gaseous Mo(NMe2)⁻, quintet, anion of: (dimethylamido)molybdenum; B2GP-PLYP-D3(BJ)//ωB97X-D3(BJ) (remark: spin-contaminated); electronic energy of the S = 3 state relative to the S = 2 state: 0.28 eV